## tetragonal ErTiGe [P4/nmm, No. 129]
DFT (r2SCAN) results
Bader volume averaged over Er sites: 17.7 Å³
Bader volume averaged over Ti sites: 14.3 Å³
Bader volume averaged over Ge sites: 29.4 Å³

## Ti2ICl5 [Amm2]
r²SCAN+U+rVV10 shifted to the HSE06 gap results
refractive index extrapolated to infinite wavelength: 2.01
high-frequency dielectric constant: 4.05
n(589 nm): 2.12
long-wavelength birefringence: 0.233
birefringence at 589 nm: 0.304
direct absorption edge (α = 1 μm⁻¹): 2.54 eV